Relaxed structures from a DFT study of atomic H adsorbed on Al-terminated RuAl(100) precovered with 11.2 H per nm²

They can include metastable forms and reference structures, such as a clean host or a free molecule. Learned potentials proposed many of the starting structures, and made any amorphous part.

A slab (Al72H19Ru54), relaxed in rev-vdW-DF2 with the first 72 atoms held:
145
Lattice="12.6974 0 0 0 12.6974 0 0 0 25" pbc="T T F"
Al 0 0 6
Al 4.233 0 6
Al 8.465 0 6
Al 2.116 2.116 6
Al 6.349 2.116 6
Al 10.581 2.116 6
Al 0 4.233 6
Al 4.233 4.233 6
Al 8.465 4.233 6
Al 2.116 6.349 6
Al 6.349 6.349 6
Al 10.581 6.349 6
Al 0 8.465 6
Al 4.233 8.465 6
Al 8.465 8.465 6
Al 2.116 10.581 6
Al 6.349 10.581 6
Al 10.581 10.581 6
Ru 2.116 0 7.496
Ru 6.349 0 7.496
Ru 10.581 0 7.496
Ru 0 2.116 7.496
Ru 4.233 2.116 7.496
Ru 8.465 2.116 7.496
Ru 2.116 4.233 7.496
Ru 6.349 4.233 7.496
Ru 10.581 4.233 7.496
Ru 0 6.349 7.496
Ru 4.233 6.349 7.496
Ru 8.465 6.349 7.496
Ru 2.116 8.465 7.496
Ru 6.349 8.465 7.496
Ru 10.581 8.465 7.496
Ru 0 10.581 7.496
Ru 4.233 10.581 7.496
Ru 8.465 10.581 7.496
Al 0 0 8.993
Al 4.233 0 8.993
Al 8.465 0 8.993
Al 2.116 2.116 8.993
Al 6.349 2.116 8.993
Al 10.581 2.116 8.993
Al 0 4.233 8.993
Al 4.233 4.233 8.993
Al 8.465 4.233 8.993
Al 2.116 6.349 8.993
Al 6.349 6.349 8.993
Al 10.581 6.349 8.993
Al 0 8.465 8.993
Al 4.233 8.465 8.993
Al 8.465 8.465 8.993
Al 2.116 10.581 8.993
Al 6.349 10.581 8.993
Al 10.581 10.581 8.993
Ru 2.116 0 10.489
Ru 6.349 0 10.489
Ru 10.581 0 10.489
Ru 0 2.116 10.489
Ru 4.233 2.116 10.489
Ru 8.465 2.116 10.489
Ru 2.116 4.233 10.489
Ru 6.349 4.233 10.489
Ru 10.581 4.233 10.489
Ru 0 6.349 10.489
Ru 4.233 6.349 10.489
Ru 8.465 6.349 10.489
Ru 2.116 8.465 10.489
Ru 6.349 8.465 10.489
Ru 10.581 8.465 10.489
Ru 0 10.581 10.489
Ru 4.233 10.581 10.489
Ru 8.465 10.581 10.489
Al 4.207 0.003 11.933
Al 6.346 2.112 11.924
Al 4.205 4.232 11.936
Al 8.492 4.245 11.933
Al 6.348 6.347 11.927
Al 4.221 8.46 11.931
Al 12.686 8.463 11.943
Al 6.368 10.582 11.934
Al 8.488 12.678 11.941
Al 0.001 0.013 11.984
Al 2.098 2.117 11.993
Al 10.604 2.115 11.987
Al 0.004 4.221 11.985
Al 2.1 6.344 11.985
Al 10.598 6.351 11.987
Al 8.483 8.484 11.962
Al 2.096 10.583 11.975
Al 10.582 10.579 11.993
Ru 6.348 4.228 13.443
Ru 6.346 -0.001 13.466
Ru 4.247 2.115 13.486
Ru 8.451 2.139 13.469
Ru 10.59 4.231 13.549
Ru 4.243 6.347 13.491
Ru 8.45 6.365 13.481
Ru 6.369 8.456 13.451
Ru 4.223 10.578 13.47
Ru 0.004 2.117 13.57
Ru 2.112 4.234 13.566
Ru 0.001 6.327 13.558
Ru 2.134 8.463 13.559
Ru 10.531 8.463 13.574
Ru 0.01 10.599 13.554
Ru 8.462 10.566 13.599
Ru 2.112 12.694 13.564
Ru 10.587 12.695 13.556
Al 4.276 0.003 14.726
Al 8.424 0.068 14.705
Al 6.35 2.119 14.743
Al 4.282 4.229 14.725
Al 8.423 4.264 14.719
Al 6.352 6.344 14.736
Al 4.314 8.46 14.728
Al 12.679 8.456 14.667
Al 6.278 10.563 14.716
Al -0.001 0.022 15.011
Al 2.184 2.117 14.991
Al 10.519 2.122 14.98
Al 12.696 4.222 15.016
Al 2.192 6.341 14.995
Al 10.501 6.334 14.989
Al 8.386 8.398 15.032
Al 2.189 10.586 14.992
Al 10.586 10.584 15.002
H 0.003 2.121 15.236
H 2.058 4.232 15.231
H 10.641 4.227 15.214
H 0.003 6.353 15.233
H 2.007 8.465 15.229
H 10.556 8.481 15.246
H 0.04 10.58 15.228
H 2.056 12.694 15.23
H 10.604 12.684 15.225
H 8.5 10.581 15.27
H 2.244 2.113 16.591
H 10.446 2.116 16.579
H 12.695 4.231 16.608
H 10.538 6.34 16.588
H 2.177 6.39 16.597
H 8.323 8.471 16.633
H 2.197 10.54 16.595
H 10.607 10.578 16.6
H 0.001 12.692 16.602

A slab (Al72H18Ru54), relaxed in rev-vdW-DF2 with the first 72 atoms held:
144
Lattice="12.6974 0 0 0 12.6974 0 0 0 25" pbc="T T F"
Al 0 0 6
Al 4.233 0 6
Al 8.465 0 6
Al 2.116 2.116 6
Al 6.349 2.116 6
Al 10.581 2.116 6
Al 0 4.233 6
Al 4.233 4.233 6
Al 8.465 4.233 6
Al 2.116 6.349 6
Al 6.349 6.349 6
Al 10.581 6.349 6
Al 0 8.465 6
Al 4.233 8.465 6
Al 8.465 8.465 6
Al 2.116 10.581 6
Al 6.349 10.581 6
Al 10.581 10.581 6
Ru 2.116 0 7.496
Ru 6.349 0 7.496
Ru 10.581 0 7.496
Ru 0 2.116 7.496
Ru 4.233 2.116 7.496
Ru 8.465 2.116 7.496
Ru 2.116 4.233 7.496
Ru 6.349 4.233 7.496
Ru 10.581 4.233 7.496
Ru 0 6.349 7.496
Ru 4.233 6.349 7.496
Ru 8.465 6.349 7.496
Ru 2.116 8.465 7.496
Ru 6.349 8.465 7.496
Ru 10.581 8.465 7.496
Ru 0 10.581 7.496
Ru 4.233 10.581 7.496
Ru 8.465 10.581 7.496
Al 0 0 8.993
Al 4.233 0 8.993
Al 8.465 0 8.993
Al 2.116 2.116 8.993
Al 6.349 2.116 8.993
Al 10.581 2.116 8.993
Al 0 4.233 8.993
Al 4.233 4.233 8.993
Al 8.465 4.233 8.993
Al 2.116 6.349 8.993
Al 6.349 6.349 8.993
Al 10.581 6.349 8.993
Al 0 8.465 8.993
Al 4.233 8.465 8.993
Al 8.465 8.465 8.993
Al 2.116 10.581 8.993
Al 6.349 10.581 8.993
Al 10.581 10.581 8.993
Ru 2.116 0 10.489
Ru 6.349 0 10.489
Ru 10.581 0 10.489
Ru 0 2.116 10.489
Ru 4.233 2.116 10.489
Ru 8.465 2.116 10.489
Ru 2.116 4.233 10.489
Ru 6.349 4.233 10.489
Ru 10.581 4.233 10.489
Ru 0 6.349 10.489
Ru 4.233 6.349 10.489
Ru 8.465 6.349 10.489
Ru 2.116 8.465 10.489
Ru 6.349 8.465 10.489
Ru 10.581 8.465 10.489
Ru 0 10.581 10.489
Ru 4.233 10.581 10.489
Ru 8.465 10.581 10.489
Al 2.143 2.119 11.926
Al 10.555 2.119 11.937
Al 12.695 4.233 11.927
Al 6.348 6.347 11.935
Al 10.566 6.344 11.927
Al 2.13 6.363 11.933
Al 0.016 8.465 11.933
Al 2.141 10.564 11.939
Al 10.556 10.584 11.932
Al 12.695 12.696 11.924
Al 4.258 -0.001 11.99
Al 8.446 0.001 11.994
Al 6.35 2.104 11.988
Al 4.251 4.229 11.981
Al 8.452 4.227 11.985
Al 4.233 8.47 11.989
Al 8.444 8.469 11.973
Al 6.348 10.595 11.987
Ru 0.001 2.118 13.45
Ru 2.105 0.017 13.463
Ru 10.597 0 13.485
Ru 2.107 4.217 13.478
Ru 10.595 4.234 13.501
Ru 0 6.347 13.46
Ru 8.48 6.348 13.549
Ru 10.567 8.463 13.473
Ru 0 10.582 13.463
Ru 6.351 0.002 13.574
Ru 4.239 2.119 13.565
Ru 8.462 2.12 13.567
Ru 6.35 4.213 13.562
Ru 4.215 6.35 13.551
Ru 2.113 8.462 13.62
Ru 6.358 8.482 13.558
Ru 4.236 10.576 13.568
Ru 8.461 10.578 13.566
Al 0.002 0.003 14.74
Al 2.07 2.111 14.725
Al 10.631 2.112 14.725
Al 0.001 4.229 14.744
Al 2.057 6.266 14.729
Al 6.35 6.341 14.672
Al 10.638 6.347 14.736
Al 12.608 8.465 14.72
Al 10.626 10.588 14.723
Al 2.07 10.666 14.716
Al 4.173 0.005 14.983
Al 8.535 0.002 14.989
Al 6.351 2.104 15.016
Al 4.167 4.219 14.985
Al 8.541 4.224 14.992
Al 4.25 8.474 15
Al 8.537 8.473 14.991
Al 6.352 10.606 15.011
H 6.353 0.006 15.241
H 4.288 2.117 15.232
H 8.408 2.117 15.233
H 6.354 4.244 15.238
H 4.277 6.359 15.228
H 8.364 6.35 15.223
H 6.388 8.457 15.235
H 4.255 10.566 15.238
H 8.407 10.578 15.232
H 2.134 8.456 15.299
H 4.095 -0.001 16.583
H 8.595 -0.001 16.589
H 6.347 2.125 16.609
H 4.169 4.285 16.588
H 8.521 4.288 16.596
H 4.231 8.404 16.603
H 8.538 8.411 16.595
H 6.347 10.568 16.603
